| crystal | symmetry | theory | formation enthalpy [eV atom⁻¹] |
|---|---|---|---|
| LiY2Sn2 | P4/mbm | PBE | -0.64 |